| Formula | Case | Theory | Remark | Result |
|---|---|---|---|---|
| amorphous indium gallium oxide with an atomic In:Ga ratio of 2:1 | O atom (bonded to 2 In and 2 Ga at 1.85 to 2.64 Å), defect-free, melt-quenched sample 7 | LAK on r2SCAN geometries | such values missed their lab check; a learned potential made the glass | quadrupole coupling C_Q of ¹⁷O 3.34 MHz |
| amorphous gallium zinc oxide with an atomic Ga:Zn ratio of 1:1 | O atom (bonded to 4 Zn at 1.91 to 2.03 Å), defect-free, melt-quenched sample 4 | r2SCAN with semicore states | such values missed their lab check; a learned potential made the glass; the sign means little, as η is near 1 | quadrupole coupling C_Q of ¹⁷O -2.43 MHz |
| amorphous Ga-Zn oxide (Ga:Zn = 5:1) | O atom (bonded to 2 Ga and 1 Zn; 3.34 Å from the defect) at an O vacancy with one H 3.9 Å away (charge +1; as H on metal; the missing O was bonded to 3 Ga; the metals nearest to the vacant site are Ga at 1.8 Å, Ga at 2.1 Å, Ga at 2.4 Å, Ga at 2.9 Å and Ga at 3.2 Å) | r2SCAN | such values missed their lab check; a learned potential made the glass | quadrupole coupling C_Q of ¹⁷O 6.01 MHz; field-gradient asymmetry η 0.23 |
| amorphous mixed oxide of indium, gallium and zinc in the atomic proportions 3:2:1 | O atom (bonded to 2 In and 2 Ga; 3.11 Å from the defect) at an O vacancy (charge +2; the missing O was bonded to 1 In, 2 Ga and 1 Zn; nearest metals Zn at 2.4 Å, Ga at 2.5 Å, In at 2.8 Å, Ga at 2.9 Å and Ga at 3.5 Å) | r2SCAN | such values missed their lab check; a learned potential made the glass | quadrupole coupling C_Q of ¹⁷O 3.13 MHz; field-gradient asymmetry η 0.70 |
| amorphous mixed oxide of indium, gallium and zinc in the atomic proportions 1:4:1 | O atom (bonded to 3 Ga and 1 Zn; 2.35 Å from the defect) at interstitial H (charge -1; as H on metal; nearest metals In at 1.8 Å, Ga at 2.2 Å, Ga at 2.5 Å, Ga at 2.7 Å and In at 2.8 Å) | LAK on r2SCAN geometries | such values missed their lab check; a learned potential made the glass; usually not the lowest form at this charge; includes a lasting rearrangement of the glass | quadrupole coupling C_Q of ¹⁷O -3.92 MHz |
| amorphous gallium zinc oxide with an atomic Ga:Zn ratio of 2:1 | O atom (bonded to 2 Ga and 1 Zn at 1.84 to 1.99 Å) (the higher in coupling of 2 such), defect-free, melt-quenched sample 4 | r2SCAN with semicore states | such values missed their lab check; a learned potential made the glass | quadrupole coupling C_Q of ¹⁷O 5.13 MHz |
| amorphous indium gallium oxide with an atomic In:Ga ratio of 1:2 | O atom (bonded to 1 In and 1 Ga at 1.81 to 2.07 Å), defect-free, melt-quenched sample 4 | LAK on r2SCAN geometries | such values missed their lab check; a learned potential made the glass | quadrupole coupling C_Q of ¹⁷O -5.56 MHz |